When gaseous BiH⁻ (doublet, anion of: bismuth monohydride) is calculated with ωB97X-D3(BJ), the Hirshfeld charge on Bi is -0.84 e, the Hirshfeld charge on H is -0.16 e, the Hirshfeld spin population ρ<sub>spin</sub>(Bi) is 0.98 and the Hirshfeld spin population ρ<sub>spin</sub>(H) is 0.02.

When a surface F atom (bonded to Al; accepting an H bond from Br; 0.4 Å above the adsorbate-free surface's top heavy atom) beside intact adsorbed HBr on amorphous Al<sub>2</sub>O<sub>3</sub> with 7.2 F atoms/nm² (surface concentration Γ = 0.90 nm⁻²) is calculated with r2SCAN on r2SCAN+rVV10 geometries (remark: one small patch, and a learned potential made the glass; the surface is metastable, as it has a lower form; a bond of the surface opens), the Bader charge on F in the ground state is -0.82 e and the Bader charge on F in the core-hole state, including the charge of the hole is -0.01 e.

We ran HSE06-D3(BJ)//r2SCAN+rVV10 on the reaction C4H9O2* + H2 → C4H10O2 + H* at a full inhibitor layer of butanal (bound by butanal + H* → C4H9O*; 3.0 per nm²) on hydroxylated monoclinic ZrO<sub>2</sub>(-111) facet bearing 4.5 bridging OH groups per square nanometer (1.33 nm² supercell) (remark: r2SCAN+rVV10 missed its lab check on layers' densities and losses; the reference surface relaxed to a lower form) and found that its reaction barrier from the adsorbed state is 1.27 eV, its transition-state energy relative to the separated reactants is 1.15 eV, its ΔE, separated reactants → adsorbed products is 0.94 eV, its overall energy change of reaction from isolated reactants to isolated products is 2.56 eV and its product desorption energy is 1.61 eV.

When the reaction Si-CH3 + NH3 → Si-NH2 + CH4 of one molecule with one Si-CH3 bond in amorphous porous organosilicate (SiCOH) with a 2:3 molar ratio of methyl groups to silicon (Si<sub>27</sub>C<sub>18</sub>O<sub>45</sub>H<sub>54</sub> structural model) (single typical site: bond length 1.84 Å, Si under attack with 3 O and 1 C neighbors, departing C with 3 H and 1 Si neighbors and angles to the bond of 111°, 111° and 112°) is calculated with r2SCAN on r2SCAN+rVV10 geometries (remark: barely checked against measurements; the glass is a bond-switching model; probably about 0.2 eV too low, to judge by coupled cluster on molecules), the E<sub>TS</sub> (vs. free gas + empty glass) is 2.39 eV and the reaction barrier measured from the molecule's most stable state beside the bond is 2.53 eV.

We ran PBEsol + Boltzmann transport with a constant relaxation time on beta-tungsten monoboride (DFT-r2SCAN optimised structure, c<sub>0</sub> < a<sub>0</sub> < b<sub>0</sub>) (remark: the same calculation in r2SCAN missed its lab check on Hall coefficients for a constant mean free path) and found that its ordinary R<sub>H</sub> at 295 K (H ∥ a, low-field limit, negative if electron-like) is -0.862 ×10⁻¹⁰ m³/C, its ordinary R<sub>H</sub> (B ∥ b, B → 0, 295 K) is -0.967 ×10⁻¹⁰ m³/C, its low-field ordinary Hall coeff. (295 K, B ∥ c, n-type negative) is -2.02 ×10⁻¹⁰ m³/C and its ordinary R<sub>H</sub> at 295 K (low-field limit, directional average, negative if electron-like) is -1.28 ×10⁻¹⁰ m³/C.

When an O atom (bonded to 2 Si at 1.61 to 1.65 Å with an angle of 148°; 2.2 Å from the defect's centre; 1.1 Å into the amorphous SiO2 from the Si0.75Ge0.25/SiO2 interface at the channel's upper face) at an O vacancy (charge 0; at the Si0.75Ge0.25/SiO2 interface at the channel's upper face) in a stack of HfO<sub>2</sub>/SiO<sub>2</sub> gate stack on Si<sub>0.75</sub>Ge<sub>0.25</sub>(001) biaxially strained to Si is calculated with PBEsol ΔSCF on HSE06 geometries (remark: atoms' shifts narrowly missed their lab check; one small model of the interface; the alloy is an ordered stand-in), the O 1s core-level shift (CLS) referenced to the mean binding energy within the a-SiO<sub>2</sub> on the channel's upper side in the absence of the defect is -0.60 eV, the initial-state part of the O 1s shift (relative to the mean line inside the amorphous SiO2 on the channel's upper face without the defect) is 0.03 eV and the final-state (screening) part of the O 1s shift (relative to the mean line inside the amorphous SiO2 on the channel's upper face without the defect) is -0.63 eV.

When an ordered monolayer of the amine C4H11N (R-NH2 → RNH2*, R = butyl) on unmodified tungsten (110) (areal density 4.04 nm⁻², 2-molecule supercell) is calculated with rev-vdW-DF2 (remark: this kind of calculation missed its lab check; such changes were mostly too negative), the WF shift vs. uncoated substrate is -2.71 eV.

When hexagonal tantalum diboride (cell and coordinates from the r²SCAN meta-GGA) is calculated with HSE06 + Boltzmann transport with a constant mean free path (remark: the same calculation in r2SCAN missed its lab check), the ordinary R<sub>H</sub> at 295 K (H ∥ a, low-field limit, negative if electron-like) is -1.26 ×10⁻¹⁰ m³/C, the low-field ordinary Hall coeff. (295 K, B ∥ c, n-type negative) is -0.849 ×10⁻¹⁰ m³/C and the ordinary R<sub>H</sub> at 295 K (low-field limit, directional average, negative if electron-like) is -1.12 ×10⁻¹⁰ m³/C.

When a freestanding HfO<sub>2</sub> membrane with (001) faces and 6 cation layers, derived from the polar oIII polymorph (Pca2_1) (polar along c, 1 O removed from each face per 26 Å² cell and 2 Cl added per O removed, polarity labels refer to the as-cut slab) is calculated with r2SCAN+rVV10 (remark: not checked against measurements; the film left that phase as it relaxed, and what it became depends on the search; rough, as the bare film leaves this phase), the total-energy change per oxygen atom of the bare film replaced by 2 Cl, with uptake of HCl and release of H<sub>2</sub>O (exothermic if negative) is -0.917 eV.

When a free-standing (100) slab, 0.41 nm thick, of Au (gold) (space group Fm-3m) (conduction along [001] at 300 K, 2 atomic planes thick) is calculated with PBEsol on rescaled r2SCAN geometries (remark: not checked against measurements), the Sharvin conductance per unit width with E<sub>F</sub> shifted by -0.2 eV is 5.29 G₀/nm, the Sharvin conductance per unit width with E<sub>F</sub> shifted by -0.1 eV is 5.41 G₀/nm, the Sharvin conductance per unit width with E<sub>F</sub> shifted by +0.1 eV is 5.61 G₀/nm and the Sharvin conductance per unit width with E<sub>F</sub> shifted by +0.2 eV is 5.72 G₀/nm.

When thermal ALD of NbSi2 on Si-terminated NbSi2(10-12) from NbH3Cp2, then SiCl4, then H2 (doses: 10 Pa for 2 s then 100 Pa for 10 s then 100 Pa for 10 s, with 5 s purges) is calculated with a mean-field microkinetic model on r2SCAN+rVV10//rev-vdW-DF2 (worse than guessing on published processes) (remark: this model missed its lab check; the model has no sink for the precursor's carbon, so any that stays limits growth; saturation is unsure, as dense layers rebuild the surface; no growth of NbSi2, with solid SiC favoured; that may be false, as this functional puts deposition too far uphill; not yet steady), the net GPC (Nb, 300 °C) is 0.00 atoms/nm² and the net GPC (Si, 300 °C) is 0.00 atoms/nm².

We ran r2SCAN+rVV10 on the reaction Si-C + NH3 → Si-NH2 + H-C of one molecule with one Si-C bond in CH<sub>2</sub>-bridged OSG (SiCOH) with CH<sub>2</sub> at 25% of the bridging sites (modeled as Si<sub>32</sub>C<sub>16</sub>O<sub>48</sub>H<sub>32</sub>) (initial state with the molecule next to the bond, one site chosen for a low-lying TS, bond length 1.88 Å, attacked Si neighbors: 1 O + 3 C, leaving C neighbors: 2 H + 2 Si, angles to the bond: 103°, 112°, 120°) (remark: the glass is a bond-switching model) and found that its Bader atomic charge Q of the attacked silicon centre is 2.95 e, its Bader charge q(C) of the leaving atom is -1.33 e, its Bader charge on the N atom of the molecule is -1.39 e and its AIM charge on the hydrogen atom being transferred is 0.47 e.

When the aqueous equilibrium [La(H2O)9]³⁺ + C6H5O7³⁻ ⇌ [La(C6H5O7)(H2O)6] + 3 H2O (ligand, in any protonation state: citrate) is calculated with PBE0-D3(BJ)/SMD//B3LYP-D4 with 12 explicit outer waters (remark: the same calculation in ωB97M-V/SMD missed its lab check; the method's mean absolute error on like measurements is 2.2 log units), the log10 of the stability constant at 25 °C is 11.5.

We ran ωB97M-V/SMD//B3LYP-D4 on aqueous-phase HF<sub>2</sub>⁻ attack cleaving the Zr–N linkage of the ZrF<sub>3</sub>-NHZr(OH)<sub>3</sub> cluster representing an oxidized zirconium nitride surface (3 additional explicit H₂O, etchant at 1 mol L⁻¹, path starting with binding of the new group at the metal center) (remark: this method missed its lab check; includes the metal's uptake of water; the metal may hold too few waters; forms with a further bridge, which can be much lower, were left out) and found that its G(reactant complex) − G(separated reactants) at 25 °C is -139.3 kJ mol⁻¹, its free energy of the Zr–F bond-forming transition state TS1 relative to the isolated reactants at 25 °C is -125.6 kJ mol⁻¹, its Gibbs energy change at 25 °C from the separated reactants to the first intermediate (bond uncleaved, metal bearing a new group other than water) is -205.9 kJ mol⁻¹, its ΔG(separated reactants → transition state 2) for forming the Zr–F bond at 25 °C is -161.1 kJ mol⁻¹, its ΔG(IM2) relative to isolated reactants (bond unbroken, new metal-bound group other than H₂O, T = 25 °C) is -246.9 kJ mol⁻¹ and its G(TS3, Zr-N breaking) − ΣG(isolated reactants) at 25 °C is -162.5 kJ mol⁻¹.

We ran r2SCAN meta-GGA on polar o-Hf<sub>0.25</sub>Zr<sub>0.75</sub>O<sub>2</sub> with 12.5% of the cations replaced by Gd and 3.12% of the O sites left vacant as compensation (0 GPa, Zr<sub>21</sub>Hf<sub>7</sub>Gd<sub>4</sub>O<sub>62</sub> quasirandom supercell, single configuration, single domain, 1-axis on the long axis, 3-axis on the polarization vector as defined from cubic fluorite) (remark: not checked against measurements; the polar phase is strongly distorted; a more distorted form of the stress-free polar phase is lower; linear only in small strains) and found that its stiffness matrix element C44 is 49 GPa, its stiffness matrix element C55 is 44 GPa and its stiffness matrix element C66 is 60 GPa.

We ran transition-state theory on optB88-vdW//r2SCAN+rVV10 on the reaction [C6H17N2Si]* + Ru(tmm)(CO)3 → [C6H17N2Si]Ru(tmm)(CO)2* + CO (Ru(tmm)(CO)3 = tricarbonyl(trimethylenemethane)ruthenium) at a full inhibitor layer of bis(dimethylamino)dimethylsilane (bound by SiMe2(NMe2)2 → SiC6H17N2* + ½ H2; 1.9 per nm²) on bare Ru(0001) (1.57 nm² cell, gas at 10 Pa) (remark: not checked against measurements; an unconfirmed saddle; with estimated vibrations) and found that its decadic logarithm of the rate coefficient in s⁻¹ for reaction out of the adsorbed state at 250 °C is -4.9.

When a silicon self-interstitial in low quartz (silicon dioxide) (total spin moment of 1 μB in the +3 charge state and 0 μB in the +2 charge state) is calculated with HISS (remark: one charge is never the lowest (negative U); an unsure charge correction; such values missed their lab check), the vertical emission energy for radiative electron capture at charge state +3 is 4.98 eV, the vertical photoionization energy for electron emission from charge state +2 is 8.84 eV, the vertical transition energy for radiative hole capture, initial charge state +2 is 0.13 eV and the vertical absorption energy for exciting a valence band electron to the defect at charge +3 is 3.99 eV.

We ran B2GP-PLYP-D3(BJ)//ωB97X-D3(BJ) on the gas-phase ion-pair formation e⁻ + disilazane → SiH3NH⁺ (rearranged) + SiH3⁻ + e⁻ (remark: not checked against measurements) and found that its 0 K thermochemical threshold energy is 9.16 eV.

When a shorted capacitor of tetragonal (P4mm) PbTiO3 (001) between RuO2-ended SrRuO3(001) electrodes (17 cation planes thick, ending in PbO, at -1% biaxial strain, cubic perovskite SrRuO3 strained to fit the film, abrupt single-domain model) is calculated with TASK on r2SCAN+rVV10 geometries (remark: the same calculation in r2SCAN+rVV10 missed its lab check; sensitive to spin; carriers spilled into the film in r2SCAN+rVV10, so barriers and fields reflect a pinned band edge, not the interface; includes any change in the interface's bonding), the Δφ<sub>Bn</sub> on switching P from pointing toward the electrode to pointing away from it is 1.75 eV.

We ran HSE06 on r2SCAN geometries on a Zn atom (bonded to 4 O; 2.98 Å from the defect) at an O vacancy (charge 0; the missing O was bonded to 1 In, 1 Ga and 1 Zn; nearest metals Ga at 1.4 Å, Zn at 1.8 Å, In at 2.2 Å, Zn at 3.0 Å and In at 3.5 Å) in InGaZnO<sub>4</sub> in a low-density amorphous state at 5.24 g/cm³ (remark: such values missed their lab check; a learned potential made the glass) and found that its ⁶⁷Zn NQCC (C_Q) is 25.8 MHz.

We ran PBE0-D3(BJ)//ωB97X-D3(BJ) on the gas-phase proton-transfer reaction WOF<sub>4</sub> + CH<sub>3</sub>OH → WO(CH<sub>3</sub>O)F<sub>3</sub> + HF (remark: the same calculation in ωB97M-V missed its lab check on activation energies; the saddle lies below the separated products) and found that its Δ‡H at 298 K (singlet PES, referenced to separated reactants) is -3.9 kJ mol⁻¹.

When gaseous AlMe(NMe2) (name: (dimethylamido)(methyl)aluminium) is calculated with ωB97M-V//ωB97X-D3(BJ), the contribution of aluminum 3p atomic orbitals to the molecular orbital holding the excess electron in the relaxed anion is 37 %, the contribution of aluminum 3s atomic orbitals to the molecular orbital holding the excess electron in the relaxed anion is 37 %, the contribution of carbon 2p atomic orbitals to the molecular orbital holding the excess electron in the relaxed anion is 10 %, the contribution from outside the free atoms' occupied shells to the extra electron's orbital in the optimised anion is 7 % and the root-mean-square radius of the excess electron's orbital at the optimized anion geometry is 2.1 Å.

We ran r2SCAN meta-GGA on an O atom (bonded to 3 In and 1 Zn; 3.33 Å from the defect) at interstitial H (charge -1; as H on metal; nearest metals In at 1.9 Å, In at 2.3 Å, In at 2.9 Å, Ga at 3.1 Å and Ga at 3.4 Å) in amorphous In-Ga-Zn oxide (In:Ga:Zn = 10:1:1) (remark: such values missed their lab check; a learned potential made the glass; usually not the lowest form at this charge) and found that its ¹⁷O NMR quadrupolar coupling parameter C_Q is -0.77 MHz and its asymmetry parameter of the nuclear quadrupole interaction is 0.15.

We ran GGA-PBEsol on the band of the Mo-Cl stretch of Cl bonded to Mo (mixed with the motion of the slab's own bonds; one mode per cell) at the reacting site after the step MoO2Cl2 → MoO2Cl* + Cl* on clean silicon (100) surface with p(2×2) dimer buckling (cell area 1.2 nm²) (remark: not checked against measurements; the product may have lower forms; less sure, as it couples to atoms that were held) and found that its integrated IR absorption intensity per cell, polarised along the surface normal is 0.1 km/mol.

We ran RPBE//rev-vdW-DF2 on the reaction MoCp(NO)* → Mo(Cp)* + NO* on Mo(321) (remark: this method puts whole depositions too far uphill) and found that its reaction energy relative to isolated adsorbed species, without coadsorbate interactions is -0.03 eV.

We ran r2SCAN ΔSCF on r2SCAN+rVV10 geometries on an F atom (bonded to 2 Ti of the surface) of reacted MoF6 (split into F5MoO (with O from the slab, on Ti) and F (on Ti)) on hydroxylated anatase TiO2(001), with 4.7 terminal OH per nm² (coverage 0.78 per nm²) (remark: its lab check passed, but had no case like this; the real surface's full reconstruction is left out; other products may be lower) and found that its F 1s core-level binding energy (CLBE, from the surface's pre-adsorption vacuum level, aligned to one measured peak) is 690.38 eV.

When the gas-phase reaction V(OiPr)4 → VH(OiPr)3 + Me2CO is calculated with PBE0-D3(BJ), the absolute value of the TS imaginary frequency is 90 cm^-1, the d(C-H) of the breaking bond in the transition state is 2.215 Å, the d(V-O) of the breaking bond in the transition state is 2.271 Å and the length of the incipient V-H bond at the first-order saddle point is 1.678 Å.

When a Ga atom (neighbours O at 1.86, 1.88 and 1.88 Å; nearest metal Ga at 3.08 Å; 1.76 Å from the defect) with the most spin in its sphere at an O vacancy (charge +1; the missing O was bonded to 4 Ga; nearest metals Ga at 1.8 Å, Ga at 2.2 Å, Ga at 2.2 Å, Ga at 2.3 Å and Ga at 3.4 Å) in am-Ga<sub>2</sub>O<sub>3</sub> is calculated with HSE06 on r2SCAN geometries (remark: a learned potential made the glass; this form is never the stable one in HSE06), the s-orbital spin population in the atom's PAW sphere is 0.156 electrons, the on-site p spin magnetisation within the PAW radius is 0.130 electrons and the local d spin magnetization in the PAW sphere is 0.006 electrons.

We ran B2GP-PLYP-D3(BJ)//ωB97X-D3(BJ) on gaseous Ta(O)H2 (name: dihydridooxotantalum) (remark: not checked against measurements; a ground state's spin is unsure) and found that its electron affinity (adiabatic) is 1.20 eV and its vertical electron detachment energy of the anion is 1.38 eV.

We ran RPBE on rescaled rev-vdW-DF2 geometries on Al/Rh-terminated RhAl(110) with H in a subsurface interstitial position (least tightly bound of 8 adsorbed H per cell (10.6 per nm²), incorporated at its most favorable site up to 2.15 Å into the slab, with the others kept on the surface) (remark: the same calculation in rev-vdW-DF2 missed its lab check on pure metals) and found that its relative energy (on-surface hydrogen taken as zero) is 1.09 eV.

We ran HSE06 hybrid DFT on a nitrogen–nitrogen defect pair (N<sub>i</sub>–N<sub>i</sub>) in 4H-silicon carbide (space group P6<sub>3</sub>mc) (4H polytype, charge -1, spin 1/2, about C1 symmetry, nucleus: C with 4 Si at 1.82 to 1.94 Å, 2.36 Å from the atom with the most spin) (remark: this charge is never the stable one) and found that its isotropic HFCC for ¹³C is 48.4 MHz, its dipolar part of the ¹³C hyperfine interaction, (A∥ − A<sub>iso</sub>)/2 is 6.19 MHz, its ∫(ρ↑ − ρ↓) dV over the atom's Voronoi cell is 0.060 electrons, its s-orbital spin population in the atom's PAW sphere is 0.008 electrons and its spin-up minus spin-down p occupation in the atom's PAW sphere is 0.033 electrons.

When rutile TiO2 with 4 Ta for Ti and 1 Ti vacancy in 12 formula units (lowest arrangement found, stress-free, space group P1, the ideal rutile cell's axes a ≤ b) is calculated with GGA-PBEsol (remark: not checked against measurements; the rutile cell can't hold a distortion that may lower it), the lattice parameter a is 4.662 Å, the unit cell parameter b is 4.662 Å, the cell length c is 2.994 Å, the V/Z is 32.54 Å³ and the largest absolute difference between a cell angle and 90° is 0.1 degrees.